{"formula": "K2GaP2", "sg": "P2_1/c", "xc": "r2SCAN+rVV10", "barycentre of the filled part of the P 3p band referenced to the valence band edge E_v [eV]": -2.29}
{"formula": "BaSnS2", "sg": "Pmn2_1", "xc": "r2SCAN+rVV10", "barycentre of the filled part of the S 3p band referenced to the valence band edge E_v [eV]": -2.20}
{"formula": "Cs3NaTh2Se6", "sg": "C2/m", "xc": "r2SCAN+rVV10", "barycentre of the filled part of the Se 4p band referenced to the valence band edge E_v [eV]": -0.95}
{"formula": "CaLaCuTe3", "sg": "Cmcm", "xc": "r2SCAN+rVV10", "barycentre of the filled part of the Te 5s band referenced to the valence band edge E_v [eV]": -10.77, "Te 5p electron count per atom (filled states)": 4.8, "barycentre of the filled part of the Te 5p band referenced to the valence band edge E_v [eV]": -2.37}
{"formula": "Ba3FeUS6", "sg": "R-3c", "xc": "r2SCAN+rVV10", "barycentre of the filled part of the U 5f band referenced to the valence band edge E_v [eV]": -0.86, "S 3p electron count per atom (filled states)": 5.0, "barycentre of the filled part of the S 3p band referenced to the valence band edge E_v [eV]": -2.93}
{"formula": "wurtz-stannite Cu2CdSiSe4", "xc": "r²SCAN", "barycentre of the filled part of the Se 4p band referenced to the valence band edge E_v [eV]": -3.77}
{"formula": "Ba3Sn2Sb4", "sg": "C2/c", "xc": "r2SCAN+rVV10", "barycentre of the filled part of the Sb 5s band referenced to the valence band edge E_v [eV]": -8.53, "Sb 5p electron count per atom (filled states)": 4.3, "barycentre of the filled part of the Sb 5p band referenced to the valence band edge E_v [eV]": -1.57}
{"formula": "Ag2Al2SeS3", "sg": "C2", "xc": "r²SCAN", "barycentre of the filled part of the S 3p band referenced to the valence band edge E_v [eV]": -3.04}
{"formula": "BaPb5Br12", "sg": "C2/m", "xc": "r2SCAN+rVV10", "barycentre of the filled part of the Br 4p band referenced to the valence band edge E_v [eV]": -1.61}
{"formula": "C18H48GeSi3Sn", "sg": "R3", "xc": "r2SCAN+rVV10", "barycentre of the filled part of the Ge 4p band referenced to the valence band edge E_v [eV]": -1.07, "Si 3p electron count per atom (filled states)": 2.1, "C 2p electron count per atom (filled states)": 3.5, "barycentre of the filled part of the C 2p band referenced to the valence band edge E_v [eV]": -4.16, "H 1s electron count per atom (filled states)": 0.6, "barycentre of the filled part of the H 1s band referenced to the valence band edge E_v [eV]": -4.43}
{"formula": "Pb3Te2At2", "sg": "C2/m", "xc": "r2SCAN+rVV10", "barycentre of the filled part of the Te 5p band referenced to the valence band edge E_v [eV]": -1.82, "At 6p electron count per atom (filled states)": 5.2, "barycentre of the filled part of the At 6p band referenced to the valence band edge E_v [eV]": -2.15}
{"formula": "BaSr2ThSe7", "sg": "Imm2", "xc": "r2SCAN+rVV10", "barycentre of the filled part of the Se 4p band referenced to the valence band edge E_v [eV]": -1.85}
{"formula": "Pa2I8Cl", "sg": "C2/m", "xc": "r2SCAN+rVV10", "barycentre of the filled part of the Cl 3p band referenced to the valence band edge E_v [eV]": -4.79}
{"formula": "CsYCoSe3", "sg": "Cmcm", "xc": "r2SCAN+rVV10", "barycentre of the filled part of the Se 4p band referenced to the valence band edge E_v [eV]": -2.19}
{"formula": "Ba2GdInSe5", "sg": "Cmc2_1", "xc": "r2SCAN+rVV10", "barycentre of the filled part of the In 5s band referenced to the valence band edge E_v [eV]": -5.87, "In 5p electron count per atom (filled states)": 1.6, "Se 4p electron count per atom (filled states)": 4.9, "barycentre of the filled part of the Se 4p band referenced to the valence band edge E_v [eV]": -1.55}
{"formula": "LiTl2AuTe2", "sg": "Ibam", "xc": "r2SCAN+rVV10", "barycentre of the filled part of the Te 5s band referenced to the valence band edge E_v [eV]": -11.08, "Te 5p electron count per atom (filled states)": 4.6, "barycentre of the filled part of the Te 5p band referenced to the valence band edge E_v [eV]": -2.41}
{"formula": "AgIn5S8", "sg": "F-43m", "xc": "r²SCAN", "barycentre of the filled part of the S 3p band referenced to the valence band edge E_v [eV]": -2.54}
{"formula": "CsCdPuTe3", "sg": "Cmcm", "xc": "r2SCAN+rVV10", "barycentre of the filled part of the Pu 5f band referenced to the valence band edge E_v [eV]": -0.83, "Te 5s electron count per atom (filled states)": 1.7, "barycentre of the filled part of the Te 5s band referenced to the valence band edge E_v [eV]": -10.77, "Te 5p electron count per atom (filled states)": 4.7, "barycentre of the filled part of the Te 5p band referenced to the valence band edge E_v [eV]": -2.12}
{"formula": "NaSnBrCl2", "sg": "P21/m", "xc": "r2SCAN+rVV10", "barycentre of the filled part of the Cl 3p band referenced to the valence band edge E_v [eV]": -2.81}
{"formula": "Bi6CdS8I4", "sg": "P-1", "xc": "r2SCAN+rVV10", "barycentre of the filled part of the S 3p band referenced to the valence band edge E_v [eV]": -1.97, "I 5p electron count per atom (filled states)": 5.3, "barycentre of the filled part of the I 5p band referenced to the valence band edge E_v [eV]": -1.50}
{"formula": "Ca3GeAs4", "sg": "Pnma", "xc": "r2SCAN+rVV10", "barycentre of the filled part of the As 4p band referenced to the valence band edge E_v [eV]": -2.40}
{"formula": "K6InSb3", "sg": "P1", "xc": "r2SCAN+rVV10", "barycentre of the filled part of the Sb 5s band referenced to the valence band edge E_v [eV]": -7.89, "Sb 5p electron count per atom (filled states)": 4.4, "barycentre of the filled part of the Sb 5p band referenced to the valence band edge E_v [eV]": -0.71}
{"formula": "KUBr5", "sg": "C2/c", "xc": "r2SCAN+U", "barycentre of the filled part of the Br 4p band referenced to the valence band edge E_v [eV]": -1.64}
{"formula": "InIBr4", "sg": "C2/c", "xc": "r2SCAN+rVV10", "barycentre of the filled part of the Br 4p band referenced to the valence band edge E_v [eV]": -2.11}
{"formula": "RbPbAsCl6", "sg": "P312", "xc": "r2SCAN+rVV10", "barycentre of the filled part of the As 4s band referenced to the valence band edge E_v [eV]": -8.89, "As 4p electron count per atom (filled states)": 2.2, "Cl 3p electron count per atom (filled states)": 5.5, "barycentre of the filled part of the Cl 3p band referenced to the valence band edge E_v [eV]": -1.87}
{"formula": "KPbSnBr6", "sg": "P-31c", "xc": "r2SCAN+rVV10", "barycentre of the filled part of the Sn 5s band referenced to the valence band edge E_v [eV]": -6.21, "Sn 5p electron count per atom (filled states)": 1.7, "Br 4p electron count per atom (filled states)": 5.4, "barycentre of the filled part of the Br 4p band referenced to the valence band edge E_v [eV]": -2.64}
{"formula": "K3Tl5Br8", "sg": "R-3m", "xc": "r2SCAN+rVV10", "barycentre of the filled part of the Br 4p band referenced to the valence band edge E_v [eV]": -2.10}
{"formula": "ordered ZrTe0.5S1.5", "sg": "C2/m", "xc": "r2SCAN+rVV10", "barycentre of the filled part of the S 3p band referenced to the valence band edge E_v [eV]": -3.60}
{"formula": "BaGe2Br6", "sg": "C2/m", "xc": "r2SCAN+rVV10", "barycentre of the filled part of the Br 4p band referenced to the valence band edge E_v [eV]": -2.39}
{"formula": "LuCu3S3", "sg": "R-3", "xc": "r²SCAN", "barycentre of the filled part of the S 3p band referenced to the valence band edge E_v [eV]": -4.44}
{"formula": "Cs2CeBi2Se6", "sg": "C2/m", "xc": "r2SCAN+rVV10", "barycentre of the filled part of the Bi 6s band referenced to the valence band edge E_v [eV]": -9.77, "Bi 6p electron count per atom (filled states)": 2.2, "Se 4p electron count per atom (filled states)": 4.7, "barycentre of the filled part of the Se 4p band referenced to the valence band edge E_v [eV]": -1.51}
{"formula": "K2LiPaTe4", "sg": "P2/m", "xc": "r2SCAN+rVV10", "barycentre of the filled part of the Te 5s band referenced to the valence band edge E_v [eV]": -9.87, "Te 5p electron count per atom (filled states)": 4.6, "barycentre of the filled part of the Te 5p band referenced to the valence band edge E_v [eV]": -1.45}